H2O adsorbed on a full inhibitor layer of benzaldehyde (bound by benzaldehyde → C7H5O* + ½ H2; 2.5 per nm²) on clean Ru(0001) surface (1.57 nm² cell) was studied in optB88-vdW//r2SCAN+rVV10 (remark: r2SCAN+rVV10 missed its lab check on layers' densities and losses; includes a rearrangement of the surface), where its E_ads of the molecule (negative = bound) equals -0.60 eV.

Within rev-vdW-DF2//r2SCAN+rVV10, MoCl5 adsorbed on methylated a-SiO2 (SiOCH model) with 2.8 Si-CH3 and 1.4 OH per nm² (1.45 nm² cell) (remark: not checked against measurements; one patch of a glass that a learned potential made; the slab may have a lower form) is found to have an E_ads of the molecule (negative = bound) of -0.65 eV.

Within rev-vdW-DF2//r2SCAN+rVV10, MoO2Cl2 adsorbed on a full inhibitor layer of 1,2-ethanedithiol (bound by ethanedithiol + NH2* → C2H5S2* + NH3; 3.4 per nm²), less one molecule per cell, on amorphous Si3N4 with 4.3 NH2 and 4.3 NH per 100 Å² of surface (1.16 nm² cell) (remark: not checked against measurements; one patch of a glass that a learned potential made; the reference layer relaxed to a lower form; the slab has a lower form) is found to have an E_ads of the molecule (negative = bound) of -0.68 eV.

Within r2SCAN+rVV10, H2O adsorbed on a full inhibitor layer of acetic acid (bound by AcOH + OH* → C2H3O2* + H2O; 5.4 per nm²) on amorphous Al2O3 with 7.2 OH per nm² (1.11 nm² cell) (remark: this method missed its lab check on layers' densities and losses; one patch of a glass that a learned potential made; the slab has a lower form) is found to have an E_ads of the molecule (negative = bound) of -1.04 eV.

Within optB88-vdW//r2SCAN+rVV10, Hf(NO3)4 adsorbed on a full inhibitor layer of (dimethylamino)trimethylsilane (bound by SiMe3(NMe2) → SiC5H14N* + ½ H2; 2.0 per nm²) on clean W(110) surface (1.48 nm² cell) (remark: not checked against measurements; the adsorbed precursor is ionized, so this holds only at about one per cell) is found to have an E_ads of the molecule (negative = bound) of -1.38 eV.

Within optB88-vdW//r2SCAN+rVV10, HfCl4 adsorbed on a full inhibitor layer of 2,2,6,6-tetramethyl-3,5-heptanedione (enol) (bound by Hthd → C11H19O2* + ½ H2; 1.3 per nm²) on clean Cu(111) surface (1.48 nm² cell) (remark: not checked against measurements; the inhibitors move aside, over an unknown barrier) is found to have an E_ads of the molecule (negative = bound) of -0.75 eV.

Within optB88-vdW//r2SCAN+rVV10, tricarbonyl(trimethylenemethane)ruthenium adsorbed on a full inhibitor layer of trichloro(propyl)silane (bound by Si(nPr)Cl3 → SiC3H7Cl2* + Cl*; 1.7 per nm²) on clean (100) surface of TiN (1.78 nm² cell) (remark: not checked against measurements) is found to have an E_ads of the molecule (negative = bound) of -1.19 eV.

(cyclopentadienyl)tris(dimethylamido)hafnium adsorbed on a full inhibitor layer of ethanethiol (bound by EtSH + OH* → C2H5S* + H2O; 3.3 per nm²), less one molecule per cell, on amorphous HfO2 with 6.7 OH/nm² (1.19 nm² cell) was studied in optB88-vdW//r2SCAN+rVV10 (remark: not checked against measurements; one patch of a glass that a learned potential made), where its E_ads of the molecule (negative = bound) equals -1.50 eV.